Simulation summary

BaSrBi₂OSe₄ (space group P2₁/m) was studied in r²SCAN, where its energy of formation equals -1.50 eV/atom.
Within r2SCAN+rVV10, LaGa₂P₃ (space group Pmc2₁) is found to have an energy of formation of -0.85 eV/atom.
Within r2SCANh, spinel CdGa2O4 (space group Fd-3m) is found to have a net moment of 0.00 μB/atom.
Within r2SCAN+rVV10, BiCd3Br3 (space group Pm) is found to have a shear modulus of 6 GPa and a Young's modulus of 17 GPa.
Within r²SCAN, Sr₃Tm₂Si₅ (space group Cmcm) is found to have an energy of formation of -0.61 eV/atom.
BaMn2O4 (space group I41/a) was studied in r2SCANh, where its calculated least direct gap equals 3.30 eV, its density equals 5.38 g/cm³ and its energy above competing phases equals 57 meV/atom.
Ti3Ni2B6 (space group Cmmm) was studied in r²SCAN, where its bulk modulus equals 230 GPa.
PdCu4 (space group P42/m) was studied in PBEsol+DMFT at 600 K with a fixed double counting, where its magnetic ions' share of the states at the poorer edge of the gap by DMFT, taken as 0 if there is no gap or a wide band sets it equals 0.00 %.
GdTaB₄ (space group P6/mmm) (ion: Cu, by: interstitial, directions: 1) was studied in r2SCAN (on a learned potential's structures, which DFT didn't relax again where its forces were small, with any size correction from that potential's own relaxations), where its migration barrier for interstitial Cu along the easiest path equals 1.36 eV.
Within r²SCAN, SrZr₂O₅ (space group Cmme) is found to have a net moment of 0.00 μB/atom.
Within PBEsol+DMFT at 600 K with a fixed double counting, paramagnetic, VF₄ (space group P2₁/c) (double counting: fixed, bands: pbesol, kelvin: 600) is found to have a paramagnet's gap by DMFT of 1.1 eV, a paramagnet's largest lasting local moment along one axis by DMFT of 1.02 μB and a largest instantaneous local moment along one axis by DMFT of 1.49 μB.
Within r2SCAN+U, ZrMoO₄ (space group I4₁/amd) is found to have a net moment of 0.33 μB/atom.
Within r²SCAN, Hf₂SiN₄ (space group P-3m1) is found to have a net moment of 0.00 μB/atom.
Within diffusion Monte Carlo on cohesion (with LDA's fixed nodes, against r2SCAN), Cs₂Se (space group P4₂/mnm) is found to have a correction by diffusion Monte Carlo to the cohesive energy of 0.06 eV per atom.
Mg5SiP2 (space group C2/c) was studied in r2SCAN+rVV10, where its energy of formation equals -0.55 eV/atom.
Within r2SCAN+rVV10, Tl2WO6 (space group Pbcn) is found to have a density of 9.81 g/cm³, an energy above competing phases of 24 meV/atom and a cohesive energy of 4.85 eV/atom.
Within r²SCAN, L12 CoNi3 (space group Pm-3m) is found to have a bulk modulus of 213 GPa.
Within r²SCAN, NaTmGe (space group Pnma) (remark: 4f moments left out) is found to have a net moment of 0.00 μB/atom.
Within r2SCAN+rVV10, Y₅C₂As₄ (space group C2/m) is found to have a volume of 21.7 Å³/atom.
Within r2SCAN+rVV10, TiSeF₈ (space group I-4) is found to have a calculated band gap of 4.98 eV.
Ba₂Al₂Se₅ (space group Pbca) was studied in r²SCAN, where its net moment equals 0.00 μB/atom.
GeV₂O₆ (space group P4₂/mnm) was studied in r²SCAN, where its largest atomic moment equals 0.79 μB, its magnetisation equals 0.00 T and its lead of parallel spins over the best other order equals -17 meV per magnetic atom.
SrCaHf₂Ta₄O₁₂ (space group Pmm2) was studied in r2SCANh, where its energy of formation equals -3.19 eV/atom.
Within r²SCAN, Cr2InSi (space group P-1) is found to have a largest atomic moment of 2.99 μB, a magnetisation of 0.00 T and a size of the spin polarisation at Fermi level of 0.00 %.
Within HSE, TaMoO4 (space group Cmmm) is found to have a calculated least direct gap of 1.33 eV.
Ti₂CrAl₅ (space group P4/mmm) was studied in r²SCAN, where its volume equals 15.3 Å³/atom.
IrSF (space group Pnma) was studied in r2SCAN+rVV10, where its net moment equals 0.00 μB/atom.
CaSn₂Se₄F₂ (space group P-3m1) was studied in r²SCAN, where its energy of formation equals -1.61 eV/atom.
monoclinic VO₂ (space group P2₁/c) was studied in r2SCAN+U, where its density equals 4.66 g/cm³ and its energy above competing phases equals -17 meV/atom. In experiments on VO2 (P21/c), the density is 4.65 g/cm³.
InTi₃N₅ (space group Pm) was studied in r²SCAN, where its density equals 4.32 g/cm³, its energy above competing phases equals 77 meV/atom, its cohesive energy equals 5.76 eV/atom and its states at Fermi level equals 0.27 per eV per atom.
CrAlSi₂ (space group Cmcm) was studied in r²SCAN, where its net moment equals 0.00 μB/atom.
LiMnOs₃ (space group P2₁2₁2₁) was studied in r²SCAN, where its density equals 14.81 g/cm³, its energy above competing phases equals 181 meV/atom, its cohesive energy equals 5.70 eV/atom and its states at Fermi level equals 0.54 per eV per atom.